First-principles data

Formula  Symmetry  System  Theory  Calculated band gap [eV]  observed
tetragonal MgSnO2 (magnesium tin oxide)  I4mm  -  LDA  1.89  -
CaHfN2O8  P-3  -  HSE06  5.54  -
cubic molybdenum  Fd-3m  -  BEEF-vdW  0.00  Mo (Im-3m): band gap = 0 eV (a metal, no gap)
monoclinic Zn2In2As2SeS  Pm  +1.12% [100]/[010] shear strain  PBE0  1.53  -
cubic Zr3InN (zirconium indium nitride)  Pm-3m  under uniaxial strain of -3% in the [001] direction, other dimensions fixed  HSE06  0.00  -
hexagonal LaCuAl intermetallic  P-6m2  lattice fixed to that of LaPdAl  rev-vdW-DF2  0.00  -
Mo7Ru  Im-3m  on the lattice of V7Ru  HISS  0.00  -
rhombohedral BaNi4O8 (barium nickel oxide)  R-3m  -  PBEsol  0.00  -
B7NP6  I-4m2  -  HSE06  1.32  -
orthorhombic In3B3N4As2  Amm2  -  r²SCAN+D3(BJ)  0.00  -
triclinic NiGeO2  P1  under 6 GPa  AM05  0.00  -
hexagonal TaNb2WTe8 (tantalum niobium tungsten telluride)  P-6m2  -  HSE06  0.00  -
tetragonal FeIr4AgGa2 intermetallic  P4/mmm  -  PBEsol+DMFT  0.00  -
orthorhombic EuPtAl2 intermetallic  Cmcm  -  HSE06  0.00  -
rhombohedral Ge2SiC  R-3m  under 2 GPa  HSE06  0.00  -
orthorhombic C4H6N2Te2Ge  Pmmn  -  OFR2  2.74  -
monoclinic lead(IV) oxide  C2/m  -  HSE06  0.71  PbO2 (β, P42/mnm): optical gap = 1.7 eV
rhombohedral BaGa2GeO6  R-3  -  DD-r²SCANH  6.52  -
orthorhombic CdPb3SSe3  Imm2  Imm2 ordering, 50% unlike pairs  M06  1.32  -
ZrTeSe4  C2/m  +3% biaxial strain in the (100) plane, other dimensions held  GW (G0W0 from r²SCAN)  1.00  -
orthorhombic VCoGe (vanadium cobalt germanide)  Pnma  (001)-plane biaxial strain: -2.4%  MGGAC  0.00  -
tetragonal Hf2Co3NiSi4 (hafnium cobalt nickel silicide)  P-4m2  -  PBEsol+DMFT  0.00  -
tetragonal Zr5Ru4In intermetallic  P4/mmm  -  HSE06  0.00  -
tetragonal Pt2NiAl3 intermetallic  P-4m2  under 12 GPa  v2-sregTM  0.00  -